Calculated properties

## SrSc7Hf16N16 (Fmmm)
DFT (r2SCAN) results
bulk modulus: 165 GPa

## Hf24Si15Sb (Imm2), (110) surface
DFT (r2SCAN) results
surface energy: 2.1 J/m²

## CuZn2GaS4 (I-42m)
the study of doping limits (r2SCAN, against HSE06's band edges) results
n-type doping limit below the conduction-band bottom: 0.833 eV
p-type doping limit above the valence-band top: 0.37 eV

## MnGa2S4 (I-4)
r2SCAN+rVV10 results
shear modulus: 25 GPa
Young's modulus: 63 GPa

## rock-salt HfN (Fm-3m), (100) surface
the study of adsorption in HSE06 (starting from r2SCAN's structures) results
adsorption energy of H by HSE06: -0.66 eV
adsorption energy of N by HSE06: 0.11 eV
adsorption energy of H less that of N by HSE06: -0.77 eV

## Ti8C3N2 (C2/m), interstitial Si
DFT (r2SCAN) results
remark: with one N atom pushed out of its site
volume that one added Si atom takes up: 13.7 Å³

## Zr10Ga3Sb3 (P-62m)
r2SCAN+rVV10 results
elongation of the equilibrium shape: 1
flatness of the equilibrium shape: 1.09
share of the equilibrium shape on its main form of face: 35 %
mean surface energy of the equilibrium shape: 1.86 J/m²
formation energy of a 5 nm particle: -0.438 eV per atom
sphericity of the equilibrium shape: 0.96

## Cs2Bi4Se7 (P21/m)
r2SCAN+rVV10 results
volume: 33 Å³ per atom